Calculated properties

r²SCAN run on Nb2Ti2Ba3O12 (space group R3m, rhombohedral) finished: magnetic moment = 0.00 μB/atom
r²SCAN+rVV10 run on SrCs2Sb4O12 (space group R-3, rhombohedral) finished: magnetic moment = 0.00 μB/atom